Compound & Space group & Functional & Bulk modulus K [GPa] \\
\hline
Li2SrGeS4 & No. 121 & r2SCAN & 45 \\
Sr4Au5Ge3 & No. 8 & r2SCAN & 44 \\